Computed values

formula  space group  method  result
SrThRh2  Pmmn  DFT-r2SCAN  volumetric mass density 8.80 g/cm3; E_coh per atom 5.31 eV atom⁻¹; total DOS at the Fermi energy 0.372 per eV per atom
NaPt₂Al  #123  r2SCAN+rVV10  volume 15.9 Å³ per atom
NiHfF7  P21  r2SCAN+rVV10  compression modulus 69 GPa
HfB₁₂  #225  DFT-r2SCAN  net spin moment 0.00 μB/atom